Simulation summary

Ga<sub>3</sub>La<sub>8</sub>N<sub>12</sub>Tl (#2) / HSE / calculated fundamental gap including spin–orbit effects 2.68 eV
TlLu7Ge4O20 (Pc) / HSE / calculated fundamental gap including spin–orbit effects 3.83 eV
Al<sub>10</sub>GaKS<sub>24</sub>Zn<sub>8</sub> (#1) / HSE / calculated fundamental gap including spin–orbit effects 4.02 eV / crystal density 2.89 g/cm³ / signed distance to the hull of all other phases (positive above) 29 meV atom⁻¹
Ge<sub>8</sub>SeTe<sub>7</sub> (#160) / HSE / calculated fundamental gap including spin–orbit effects 0.53 eV
Bi<sub>12</sub>O<sub>24</sub>PtRuY<sub>2</sub> (#2) / HSE / calculated fundamental gap including spin–orbit effects 2.11 eV
AgBa<sub>11</sub>Lu<sub>23</sub>O<sub>48</sub>Sr (#6) / HSE / calculated fundamental gap including spin–orbit effects 1.58 eV
As<sub>24</sub>Cd<sub>7</sub>Mg<sub>5</sub>Sn<sub>12</sub> (#5) / r2SCANh / calculated fundamental gap including spin–orbit effects 0.80 eV / crystal density 5.14 g/cm³ / signed distance to the hull of all other phases (positive above) 0 meV atom⁻¹
GeHf<sub>3</sub>O<sub>12</sub>Si<sub>2</sub> (#15) / HSE / calculated fundamental gap including spin–orbit effects 6.48 eV